First-principles data

According to r2SCAN, OsRuTi$_{2}$ (Fm$\bar{3}$m, #225) has a formation enthalpy of -0.82 eV per atom.
According to r2SCAN+rVV10, tin sesquiselenide (Sn$_{2}$Se$_{3}$) (C2/m, #12) has a bulk modulus K of 42 GPa.
At the r2SCAN level, a (001) slab of B$_{5}$O$_{12}$Tm$_{3}$ (Pmna, #53) (remark: 4f levels left out) shows an IP of 5.92 eV.
According to r2SCAN, MoB2O6 (Pnma) has a crystallographic density D$_{x}$ of 3.16 g/cc and a cohesive energy per atom of 6.19 eV per atom.
At the PBEsol level, a (01$\bar{1}$2) slab of NaS$_{3}$Y$_{2}$ (P$\bar{3}$m1, #164) shows a surface energy of 0.57 J m-2.
At the r2SCAN+U+rVV10 level, Ni5Mo2TeO14 (R3) shows a formation enthalpy of -1.44 eV per atom.
At the r2SCAN level, Ca$_{2}$H$_{6}$Rh (Fm$\bar{3}$m, #225) shows a crystallographic density D$_{x}$ of 3.38 g/cc, a ΔE vs. competing phases of -7 meV/atom, a cohesive energy per atom of 3.27 eV per atom and an electronic DOS g(E$_{F}$) of 0.15 per eV per atom.
At the r2SCAN+rVV10 level, Cd$_{7}$GdSbSe$_{8}$Te$_{7}$Zn$_{8}$ (R3m, #160) (remark: the magnetic order is undecided) shows a total magnetic moment per atom of 0.22 Bohr magnetons per atom.
According to r2SCAN, Hf$_{2}$Ti$_{2}$C$_{3}$H (C2/m, #12) has a formation enthalpy of -0.94 eV per atom.
According to PBE0, Ca24Mg7AuO32 (C2/m) (remark: the magnetic order is undecided) has a total magnetic moment per atom of 0.02 Bohr magnetons per atom.
At the r2SCAN level, a (10$\bar{1}$1) slab of Al$_{7}$CoO$_{12}$ (R$\bar{3}$, #148) (ISPIN = 1) shows a surface energy of 1.97 J m-2.
At the PBEsol, for its lowest face level, CsSrMnCrN4 (Pbcm) shows a surface energy of 0.11 J m-2 and a work function Φ of 1.13 eV.
According to r2SCAN, zinc germanium nitride (ZnGeN$_{2}$) (Pca2$_{1}$, #29) has a formation enthalpy of -0.33 eV per atom.
At the r2SCAN level, Ca$_{3}$Ge$_{2}$Li$_{4}$N$_{6}$ (C2/m, #12) shows a total magnetic moment per atom of 0.00 Bohr magnetons per atom.
At the r2SCAN level, a (11$\bar{2}$0) slab of ordered Ga$_{0.125}$Al$_{0.875}$Sb (P3m1, #156) shows a surface energy of 0.61 J m-2.
At the r2SCAN+D4 level, a (001) slab of I$_{2}$NbS$_{2}$ (C2/m, #12) shows an IP of 5.72 eV.
According to G₀W₀@r2SCAN, lithium aluminate (LiAlO$_{2}$) (I$\bar{4}$2d, #122) (gap: G0W0) has a computed G0W0 direct quasiparticle gap of 8.76 eV.
According to r2SCAN, Cu3GaAl10O18 (P1) has a crystallographic density D$_{x}$ of 4.36 g/cc, a ΔE vs. competing phases of 51 meV/atom and a cohesive energy per atom of 5.95 eV per atom.
According to r2SCAN+rVV10, AsLiO$_{6}$Te (P321, #150) has a bulk modulus K of 138 GPa.
At the r2SCAN level, LuO$_{4}$Pu (Fddd, #70) shows a total magnetic moment per atom of 0.50 Bohr magnetons per atom.
At the r2SCAN level, BeCu$_{8}$Lu$_{7}$Pt$_{16}$ (P4/mmm, #123) shows a crystallographic density D$_{x}$ of 16.13 g/cc, a cohesive energy per atom of 5.73 eV per atom and an electronic DOS g(E$_{F}$) of 0.124 per eV per atom.
At the r2SCAN level, the (001) surface of Na4W5S20 (P1) shows a surface energy of 0.02 J m-2.
At the r2SCAN level, Co47Si23BH (Pm) shows a crystallographic density D$_{x}$ of 7.64 g/cc, a ΔE vs. competing phases of 38 meV/atom, a cohesive energy per atom of 4.97 eV per atom and an electronic DOS g(E$_{F}$) of 0.48 per eV per atom.
According to r2SCAN, Mg2Pt3B (P4332) has a bulk modulus K of 178 GPa.
According to r2SCAN, Co$_{4}$NNbTe$_{4}$ (I4/m, #87) has an atomic volume of 19.5 A^3/atom.
At the G₀W₀@r2SCAN (with r2SCAN's spin-orbit coupling added) level, BaHf$_{4}$Se$_{12}$Y$_{2}$ (C2/m, #12) shows a computed smallest direct gap from G0W0 with spin-orbit coupling of 2.86 eV and a computed difference between the direct and fundamental band gaps (G0W0+SOC) of 0.71 eV.
In experiments on Si3N4 (amorphous), the band gap is 5.0 eV (approximate value). According to HSE06, silicon nitride (Si$_{3}$N$_{4}$) (P6$_{3}$/m, #176) has a computed VBM–CBM gap of 5.54 eV.
According to r2SCAN, a (10$\bar{1}$0) slab of Al$_{5}$Bi$_{6}$IrO$_{36}$W$_{6}$ (P321, #150) has a surface energy of 0.83 J m-2.
According to r2SCAN, a (311) slab of GeK$_{2}$Mg (Cmcm, #63) has a surface energy of 0.41 J m-2.
At the r2SCAN level, LiZr2TaC2S2 (P63mc) (no spin) shows a crystallographic density D$_{x}$ of 6.62 g/cc, a cohesive energy per atom of 6.55 eV per atom and an electronic DOS g(E$_{F}$) of 0.111 per eV per atom.
According to r2SCAN, a (111) slab of CCr$_{3}$V$_{3}$ (Fd$\bar{3}$m, #227) (ISPIN = 1) has a surface energy of 2.97 J m-2.
At the r2SCAN+U level, In$_{3}$NiO$_{16}$V$_{4}$ (P$\bar{1}$, #2) shows an atomic volume of 12.9 A^3/atom.